crystal  case  theory  remark  result
a-Si3N4 slab terminated by NH2 (4.3 nm⁻²) and NH (4.3 nm⁻²)  reaction N-H* + Hf(NMe2)4 → N-Hf(NMe2)3* + HNMe2 (Hf(NMe2)4 = tetrakis(dimethylamido)hafnium) at a full inhibitor layer of CF3COOH (bound by CF3COOH + NH2* → C2O2F3* + NH3; 3.4 per nm²), 1.16 nm² supercell  HSE06-D3(BJ)//r2SCAN+rVV10  not checked against measurements; its edge-sharing tetrahedra may be unusually reactive; one patch of a glass that a learned potential made; the slab has a lower form  apparent barrier (transition state vs. separated reactants) 1.08 eV; transition-state energy relative to the adsorbed state 1.67 eV; ΔETS, inhibited minus uninhibited surface, each at its best site 2.01 eV; reaction energy before product desorption, relative to the separated reactants 0.97 eV; reaction energy from the separated reactants to the separated products -0.10 eV
hydrogenated amorphous silicon, with 10% H (modelled as H12Si108)  reaction Si-Si + H2 → Si-H + H-Si of one molecule with one Si-Si bond, mean over 3 typical bonds  rev-vdW-DF2 on r2SCAN+rVV10 geometries  barely checked against measurements; a learned potential made the glass; some cells of the glass have a lower form; probably about 0.2 eV too low, to judge by coupled cluster on molecules  transition state energy ETS (referenced to the free gas and pristine glass) 1.91 eV
bare TiN(100) slab  reaction [C2F3O2]* + MoCl5 → Cl* + [C2F3O2]MoCl4* at a full inhibitor layer of CF3COOH (bound by CF3COOH → C2O2F3* + ½ H2; 5.6 per nm²), 1.78 nm² supercell  r2SCAN+rVV10  not checked against measurements; from a constrained structure, not a true saddle  apparent barrier (transition state vs. separated reactants) 3.29 eV; transition-state energy relative to the adsorbed state 3.66 eV
SiOCH, modeled as methylated amorphous SiO2 with 2.8 Si-CH3 and 1.4 OH per nm²  reaction O-[C4H12NSi]* + Ta(NMe2)5 → O-Ta(NMe2)4* + [C4H12NSi]NMe2 (Ta(NMe2)5 = pentakis(dimethylamido)tantalum) at a full inhibitor layer of bis(dimethylamino)dimethylsilane (bound by SiMe2(NMe2)2 + H* → SiC4H12N* + C2H7N; 0.7 per nm²), 1.45 nm² supercell  optB88-vdW//r2SCAN+rVV10  not checked against measurements; a higher saddle may lie on the way; from a constrained structure, not a true saddle; one patch of a glass that a learned potential made; the slab may have a lower form  apparent barrier (transition state vs. separated reactants) 2.02 eV; transition-state energy relative to the adsorbed state 3.06 eV
bare Cu(111)  reaction Ru(EtCp)2 → Ru(EtCp)* + EtCp* (Ru(EtCp)2 = bis(ethylcyclopentadienyl)ruthenium) at a full inhibitor layer of trichloro(propyl)silane (bound by Si(nPr)Cl3 → SiC3H7Cl2* + Cl*; 2.0 per nm²), less one molecule per cell,, 1.48 nm² cell  r2SCAN+rVV10  not checked against measurements; an unconfirmed saddle; the inhibitors move aside, over an unknown barrier  apparent barrier (transition state vs. separated reactants) -0.03 eV; transition-state energy relative to the adsorbed state 1.24 eV; ΔETS, inhibited minus uninhibited surface, each at its best site 0.10 eV
clean Ru(0001)  reaction Ru(tmm)(CO)3 → Ru(tmm)(CO)3* (between the inhibitors; Ru(tmm)(CO)3 = tricarbonyl(trimethylenemethane)ruthenium) at a full inhibitor layer of acetylacetone (enol) (bound by Hacac → C5H7O2* + ½ H2; 2.5 per nm²), less one molecule per cell,, 1.57 nm² supercell  r2SCAN+rVV10  not checked against measurements; the top may be a constrained point on the way into the layer  apparent barrier (transition state vs. separated reactants) -0.68 eV; transition-state energy relative to the adsorbed state 0.12 eV
OH-terminated amorphous Al2O3 (7.2 OH nm⁻²)  reaction O-[C4H12NSi]* + Mo(NMe2)4 → O-Mo(NMe2)3* + [C4H12NSi]NMe2 (Mo(NMe2)4 = tetrakis(dimethylamido)molybdenum) at a full inhibitor layer of bis(dimethylamino)dimethylsilane (bound by SiMe2(NMe2)2 + H* → SiC4H12N* + C2H7N; 1.8 per nm²), 1.11 nm² supercell  optB88-vdW//r2SCAN+rVV10  not checked against measurements; an unconfirmed saddle; its electronic state is in doubt; one patch of a glass that a learned potential made; the slab has a lower form  apparent barrier (transition state vs. separated reactants) 1.68 eV; transition-state energy relative to the adsorbed state 2.52 eV
bare W(110)  reaction HfCl4 → HfCl3* + Cl* at a full inhibitor layer of trimethoxy(propyl)silane (bound by Si(nPr)(OMe)3 → SiC5H13O2* + CH2O* + ½ H2; 2.0 per nm²), less one molecule per cell,, 1.48 nm² cell  optB88-vdW//r2SCAN+rVV10  not checked against measurements; the reference layer relaxed to a lower form  apparent barrier (transition state vs. separated reactants) -2.71 eV; ΔETS, inhibited minus uninhibited surface, each at its best site -0.26 eV; reaction energy before product desorption, relative to the separated reactants -2.74 eV
a-SiCN:H (39 at.% H, Si36N22C28H54)  reaction Si-H + NH3 → Si-NH2 + H2 of one molecule with one Si-H bond, one site selected for low TS energy, d(Si–H) = 1.5 Å, attacked Si with 2 H, 1 N and 1 C neighbors, leaving H with 1 Si  r2SCAN+rVV10  barely checked against measurements; the glass is a bond-switching model; probably about 0.2 eV too low, to judge by coupled cluster on molecules; the highest of 2 saddles  transition state energy ETS (referenced to the free gas and pristine glass) 0.84 eV; activation energy Ea from the lowest-energy pre-reaction state at the bond 1.24 eV
clean Mo(110)  reaction MoCp2H2 → MoH(C5H5)2* + H* (MoCp2H2 = bis(cyclopentadienyl)dihydridomolybdenum) at a full inhibitor layer of acetic acid (bound by AcOH → C2H3O* + O* + ½ H2; 3.9 per nm²), less one molecule per cell,, 1.54 nm² supercell  r2SCAN+rVV10  not checked against measurements; a higher saddle may lie on the way; an unconfirmed saddle; the inhibitors move aside, over an unknown barrier  apparent barrier (transition state vs. separated reactants) -0.55 eV; transition-state energy relative to the adsorbed state 0.64 eV; ΔETS, inhibited minus uninhibited surface, each at its best site 2.72 eV
p-OSG (SiCOH) with 2 CH3 per 3 Si (cell composition Si27C18O45H54)  reaction Si-O + HBr → Si-Br + H-O of one molecule with one Si-O bond, for a single site chosen for its low-energy product, bond length 1.63 Å, the Si under attack bound to 3 O and 1 C and the departing O to 2 Si at 151° to that bond  PBE0-D3(BJ) on r2SCAN+rVV10 geometries  barely checked against measurements; the glass is a bond-switching model; probably about 0.2 eV too low, to judge by coupled cluster on molecules  transition state energy ETS (referenced to the free gas and pristine glass) 0.82 eV; activation energy Ea from the lowest-energy pre-reaction state at the bond 1.20 eV
OH-terminated amorphous HfO2 (6.7 OH nm⁻²)  reaction [I]* + HfCp(NMe2)3 → NMe2* + [I]Hf(C5H5)(NMe2)2 (HfCp(NMe2)3 = (cyclopentadienyl)tris(dimethylamido)hafnium) at a full inhibitor layer of iodoethane (bound by EtI → C2H5* + I*; 1.7 per nm²), less one molecule per cell,, 1.19 nm² supercell  HSE06-D3(BJ)//r2SCAN+rVV10  not checked against measurements; one patch of a glass that a learned potential made  apparent barrier (transition state vs. separated reactants) 0.23 eV; transition-state energy relative to the adsorbed state 1.86 eV
fluorosilicate glass (SiOF) with 7% F (modelled as Si36F8O68)  reaction Si-F + HBr → Si-Br + HF of one molecule with one Si-F bond, mean over 3 typical bonds  PBE0-D3(BJ) on r2SCAN+rVV10 geometries  barely checked against measurements; the glass is a bond-switching model; probably about 0.2 eV too low, to judge by coupled cluster on molecules  transition state energy ETS (referenced to the free gas and pristine glass) 1.69 eV; activation energy Ea from the lowest-energy pre-reaction state at the bond 2.00 eV
bare Pt(111)  reaction Ru(tmm)(CO)3 → Ru(tmm)(CO)2* + CO* (Ru(tmm)(CO)3 = tricarbonyl(trimethylenemethane)ruthenium) at a full inhibitor layer of bis(dimethylamino)dimethylsilane (bound by SiMe2(NMe2)2 → SiC6H17N2* + ½ H2; 1.2 per nm²), 1.67 nm² cell  optB88-vdW//r2SCAN+rVV10  not checked against measurements  apparent barrier (transition state vs. separated reactants) -1.60 eV; transition-state energy relative to the adsorbed state 0.02 eV; ΔETS, inhibited minus uninhibited surface, each at its best site 1.43 eV; reaction energy before product desorption, relative to the separated reactants -2.52 eV
a-SiC:H (42 at.% H, Si40C44H60)  reaction Si-C + H2 → Si-H + H-C of one molecule with one Si-C bond, lowest obtained in a survey of bonds of the same type  r2SCAN on r2SCAN+rVV10 geometries  barely checked against measurements; the glass is a bond-switching model; probably about 0.2 eV too low, to judge by coupled cluster on molecules  transition state energy ETS (referenced to the free gas and pristine glass) 1.99 eV
hydroxylated monoclinic ZrO2(-111) facet bearing 4.5 bridging OH groups per square nanometer  reaction [C4H10O3P]H* + Hf(NMe2)4 → [C4H10O3P]Hf(NMe2)3* + HNMe2 (Hf(NMe2)4 = tetrakis(dimethylamido)hafnium) at a full inhibitor layer of butylphosphonic acid (bound by BuPO3H2 + OH* → PC4H10O3* + H2O; 4.5 per nm²), less one molecule per cell,, 1.33 nm² supercell  ωB97M-V//r2SCAN+rVV10  not checked against measurements; the reference layer relaxed to a lower form; the top may be a constrained point on the way into the layer  apparent barrier (transition state vs. separated reactants) -0.86 eV
Cu native-oxide surrogate, Cu2O(100) with 5.6 bridging OH per square nanometer  reaction [C4H9S]* + HfCl4 → Cl* + [C4H9S]HfCl3 at a full inhibitor layer of butanethiol (bound by BuSH + OH* → C4H9S* + H2O; 5.6 per nm²), less one molecule per cell,, 1.43 nm² supercell  optB88-vdW//r2SCAN+rVV10  not checked against measurements; from a constrained structure, not a true saddle; the true top may be higher  apparent barrier (transition state vs. separated reactants) 1.69 eV; transition-state energy relative to the adsorbed state 2.25 eV
clean Co(0001)  reaction [C2H5O]* + Hf(NMe2)4 → NMe2* + [C2H5O]Hf(NMe2)3 (Hf(NMe2)4 = tetrakis(dimethylamido)hafnium) at a full inhibitor layer of ethanol (bound by EtOH → C2H5O* + ½ H2; 5.4 per nm²), 1.47 nm² supercell  r2SCAN+rVV10  not checked against measurements; an unconfirmed saddle  apparent barrier (transition state vs. separated reactants) 1.31 eV; transition-state energy relative to the adsorbed state 1.98 eV
OH-terminated amorphous TiO2 (4.1 OH nm⁻²)  reaction O-H* + Hf(NMe2)4 → O-Hf(NMe2)3* + HNMe2 (Hf(NMe2)4 = tetrakis(dimethylamido)hafnium) at a full inhibitor layer of butanethiol (bound by BuSH + OH* → C4H9S* + H2O; 2.7 per nm²), 1.46 nm² supercell  optB88-vdW//r2SCAN+rVV10  not checked against measurements; a lower path may exist; a surface atom is drawn up, over an unknown barrier; from a constrained structure, not a true saddle; one patch of a glass that a learned potential made; the top may be a constrained point on the way into the layer  apparent barrier (transition state vs. separated reactants) -0.81 eV; ΔETS, inhibited minus uninhibited surface, each at its best site 1.36 eV